[B3LYP-D4/C-PCM] third intermediate, HF2⁻(aq) cleavage of Si-Sn in SiH2(OH)-SnH3 (cluster model of SiGeSn), 3 further explicit waters, etchant at 1 mol/L, associative path; at this point: with the bond broken and a new group on the center: distance between the central Si and the leaving Sn = 4.909 angstrom